{"compound": "iridium silicide Ir2Si", "space_group": "P-62m", "system": "keeping the Pt2Si lattice", "method": "r2SCAN", "remark": "without LO-TO splitting", "highest optical phonon frequency at Γ [cm⁻¹]": 377}
{"compound": "In3BN4", "space_group": "P-43m", "method": "SOGGA", "minimum optical phonon frequency ω_min at the Γ point (imaginary modes negative) [cm⁻¹]": 119.6}
{"compound": "CaH4O2BrCl", "space_group": "Cm", "method": "AM05", "average ε_∞": 2.418, "long-wavelength refractive index n_∞ averaged over polarisation directions": 1.555, "minimum optical phonon frequency ω_min at the Γ point (imaginary modes negative) [cm⁻¹]": 41.27}
{"compound": "nickel indium germanide Ni4InGe3", "space_group": "Im-3m", "system": "keeping the Ni4AlGe3 lattice", "method": "r2SCAN+rVV10", "average DOS within approximately ±0.2 eV of the Fermi level [states/eV per atom]": 0.363, "maximum spin magnetic moment on a single atom [μ_B]": 0.000}